a-HfO2 slab with 6.7 surface OH per nm², reaction Hf(NEtMe)4 → HfC12H32N4(H)* (in which the surface's O-H bond parts, with what it took from the surface in brackets; Hf(NEtMe)4 = tetrakis(ethylmethylamido)hafnium) at a full inhibitor layer of butanethiol (bound by BuSH + OH* → C4H9S* + H2O; 3.3 per nm²), less one molecule per cell,, lateral cell area 1.19 nm², under 10 Pa of gas by transition-state theory on optB88-vdW//r²SCAN+rVV10 (remark: not checked against measurements; from a constrained structure, not a true saddle; one patch of a glass that a learned potential made; the product can fall back, so it assumes a further step that takes 1 s; with estimated vibrations) -> log10 of the site-normalised net rate (s⁻¹) at 150 °C, parallel reactions not considered 3.2, log10 of the site-normalised net rate (s⁻¹) at 250 °C, parallel reactions not considered -0.5, log10 of the site-normalised net rate (s⁻¹) at 350 °C, parallel reactions not considered -3.4